DFT results

When Ba2ClKO6 (#166) is calculated with r2SCAN meta-GGA, the cell volume per atom is 14 Å^3/atom.

When ZnSnO3 (P4/mbm) is calculated with DFT-LDA, the cell volume per atom is 11 Å^3/atom.